Calculated properties

## N2H4* + F* -> NH2NH* + HF* on Mo (110)
harmonic transition-state theory on r²SCAN+rVV10//rev-vdW-DF2 results
remark: the same calculation in rev-vdW-DF2 missed its lab check on barriers
lg(k_rev/s⁻¹) at 300 °C, site-normalised, unit coverages: 8.9

## surface reaction AlHI_ads → AlH_ads + I_ads on IrAl(110), Al/Ir termination
harmonic transition-state theory on r²SCAN+rVV10//rev-vdW-DF2 results
remark: the same calculation in rev-vdW-DF2 missed its lab check on barriers; the barrier may be far too high, as the path may not begin at the reactant's lowest pose; DFT didn't follow the whole path; the saddle is mainly another motion than the bond's breaking
lg(k_rev/s⁻¹) at 300 °C, site-normalised, unit coverages: 6.6

## H2(ads) → 2 H(ads) on Rh(111) covered with 2.0 CH2CHCH2 nm⁻², A = 1.01 nm²
harmonic transition-state theory on rev-vdW-DF2 results
remark: this method missed its lab check on clean surfaces' barriers
lg(k_rev/s⁻¹) at 300 °C, site-normalised, unit coverages: 8.2
decadic logarithm of the reactive sticking coefficient at 300 °C in the absence of blocking by the layer: 0.0

## transfer of one oxygen atom from O3* to the surface, leaving O2*, on Ru(0001) initially covered with 1.3 EtCp groups/nm², A = 1.59 nm²
harmonic transition-state theory on RPBE//rev-vdW-DF2 results
remark: an adsorbed state may be short-lived; only a state on top of the layer, and a chemisorbed one may have been missed; no saddle, as the path falls straight to the products; may be too fast, as any rise to the separated fragments isn't counted; a reactant or product has no intact minimum; further bonds break past the saddle
lg(k_rev/s⁻¹) at 300 °C, site-normalised, unit coverages: -3.5